DFT results

CoNiPtSi6 in Imm2
functional: WC
remark: doubtful: it includes the strain energy of another functional's geometry
mixing energy relative to CoNi2Si6 and CoPt2Si6 in the Immm structure: 12.18 meV/atom